r2SCAN gives Sc7CrHf16N16 (Fmmm) (no spin) a ΔHf of -1.51 eV atom⁻¹.